We ran rev-vdW-DF2 on an ordered monolayer of the thiol C18H38S (R-SH → RS* + H*, R = octadecyl, H* on a surface anion) on clean alpha-Al2O3 (1-102) (remark: not checked against measurements; a small difference, which magnifies errors) and found that its reaction energy per added molecule (on going from 2.74 to 4.11 per nm², negative if favourable) is -3.3 eV. We ran PW6B95-D3(BJ)//ωB97X-D3(BJ) on an intermediate in the gas-phase ligand-exchange reaction TaBr5 + Al(N(CH3)2)3 → Ta(N(CH3)2)Br4 + Al(N(CH3)2)2Br (singlet, with both the old and the new bonds) (remark: not checked against measurements) and found that its enthalpy at 298 K relative to the separated reactants is -145.8 kJ/mol. When C on N's site next to Mg on B's site in BN (F-43m) (charge +1, spin 1/2, about C1 symmetry, nucleus: N with 3 B at 1.50 to 1.52 Å and 1 Mg at 1.86 Å, 2.91 Å from the atom with the most spin) is calculated with DFT-HSE06 (remark: probably depends on the cell's size), the isotropic ¹⁴N hyperfine coupling a is 2.51 MHz, the axial ¹⁴N hyperfine coupling b (A∥ = a + 2b) is 3.83 MHz, the quadrupole coupling eQVzz/h of ¹⁴N is -2.52 MHz, the field-gradient asymmetry η is 0.13, the net spin on the atom (in its Voronoi cell) is 0.063 electrons and the net s spin on the atom (in its PAW sphere) is 0.002 electrons. When substitutional Re on the Si site in α-quartz silica (charge +2, spin 1/2, about C2 symmetry, nucleus: Re with 4 O at 1.77 Å, part of the defect and with the most spin) is calculated with PBEsol on HSE06 geometries (remark: transition-metal guests' couplings missed their lab check; the orbital term is left out, and may be large), the axial ¹⁸⁷Re hyperfine coupling b (A∥ = a + 2b) is 194 MHz.